First-principles data

Task: estimate the HSE12s result for Sn2Ba (No. 164).
Answer: softest optical mode frequency at q = 0 (negative if unstable) 85.19 cm-1

Task: estimate the LDA result for ZnZr2N (No. 12).
Answer: average DOS within approximately ±0.4 eV of the Fermi level 0.512 states/eV per atom

Q: What does r2SCAN+SOC give for B2 HfCo (with the lattice vectors of CoIn)?
A: The average DOS within approximately ±0.2 eV of the Fermi level is 0.413 states/eV per atom, the largest local spin magnetic moment μ_spin is 1.340 Bohr magnetons and the maximum magnitude of the site-projected orbital moment is 0.057 Bohr magnetons.

Task: estimate the LDA result for RbTlIn2Cl4 (P2/m) (remark: doubtful: it includes the strain energy of another functional's geometry).
Answer: E_form -1.17 eV atom⁻¹

Task: estimate the PBEsol result for VTiZrSi6 (No. 8).
Answer: Debye temperature ΘD from the average sound velocity 623.6 K

Task: estimate the r2SCAN+SOC result for AlCuRh2 (No. 123).
Answer: volume per atom 12.9 Å3/atom

Q: What does revTPSS give for CaYB4 (P6/mmm) (on the lattice of CaScB4)?
A: The calculated energy gap is 0.00 eV.

Task: estimate the r2SCAN result for HfAu2BaSe3S (No. 1).
Answer: volume per atom 28.6 Å3/atom

Q: What does PBEsol give for MgSr2BaTe4 (No. 10)?
A: The volume per atom is 35.2 Å3/atom.

Task: estimate the HSEsol result for La2Cu2GeAl (P-6m2) (on the lattice of La2Cu2GeSn).
Answer: average DOS within approximately ±0.2 eV of the Fermi level 0.620 states/eV per atom

Q: What does v2-sregTM give for ordered Eu5Mg0.5Cd0.5 (No. 139)?
A: The magnetic moment per atom is 6.30 μ_B/atom.

Task: estimate the PBEsol result for Cd5MgS4Te2 (No. 1).
Answer: electron band mass 0.11 mₑ

Q: What does PBEsol give for Cu2TlInSe4 (I-4)?
A: The mass density is 6.417 g/cc, the average nearest-neighbor distance is 2.458 angstrom, the lattice parameter a is 5.804 angstrom, the c lattice constant is 11.71 angstrom, the mean In–neighbor distance (4 nearest neighbors) is 2.625 angstrom and the mean Tl–neighbor distance (4 nearest neighbors) is 2.705 angstrom.

Q: What does HSE06 give for Pb6MgSe7 (I4/mmm)?
A: The calculated energy gap is 1.06 eV.

Q: What does HSE06+D3(BJ) give for HgB2C8P8 (No. 164)?
A: The volume per atom is 23.4 Å3/atom.

Task: estimate the PBEsol result for In4NPSbAs (No. 82).
Answer: vt (polycrystal) 2.220 km s⁻¹ and Debye temperature ΘD from the average sound velocity 253.4 K